formula	system	method	remark	result
α-cristobalite SiO2(101) slab with 4.9 single Si–OH groups per square nanometer of surface	reaction Si-O-H* + Ti(OMe)4 → Si-O-Ti(OMe)3* + MeOH (next cycle's ligand exchange; following O-H* + SiCl4 → O-SiCl3* + HCl and then O-SiCl3* + H2O → O-SiCl2(OH)* + HCl and then O-SiCl2(OH)* + H2O → O-SiCl(OH)2* + HCl and then O-SiCl(OH)2* + H2O → O-Si(OH)3* + HCl; the grafted Si is bonded to one O of the surface), simulation cell of area 1.63 nm²	RPBE//r2SCAN+rVV10	r2SCAN+rVV10 missed its lab check on barriers	activation energy Ea measured from the adsorbed state 0.46 eV; E(TS) − E(separated reactants) 0.60 eV; backward activation energy from the adsorbed product complex 0.45 eV; effective activation barrier E_eff (maximum height of any state above any preceding state, desorption included) 0.60 eV
otherwise Cl-terminated Ge(001)-(2×1)	reaction Si3H8(g) → SiH(SiH3)2* + H* (dissociative adsorption) at the two atoms of one dimer (bare Ge and bare Ge), surface supercell of 2.56 nm²	HSE06-D3(BJ)//r2SCAN+rVV10	r2SCAN+rVV10 missed its lab check on barriers	Ea from the adsorbed state 0.59 eV; apparent barrier referenced to separated reactants -0.49 eV; activation energy for the back reaction 1.57 eV; energetic span δE, max(Ej − Ei) with state j after state i 0.59 eV
Si(110), with one H on each top Si atom	etch step (*Si)(*SiH)Si(OH)2 + HF(g) → (*Si)SiF(OH)2 + *SiH2 (HF breaking the Si-Si chain bond; once the site has reacted with 1 H2O), 1.25 nm² cell	HSE06-D3(BJ)//r2SCAN+rVV10 with a CCSD(T) cluster correction	r2SCAN+rVV10 missed its lab check on barriers	Ea (from the adsorbed state) 1.93 eV; ΔE‡ measured from the separated reactants 1.47 eV; energy barrier for the reverse reaction 2.04 eV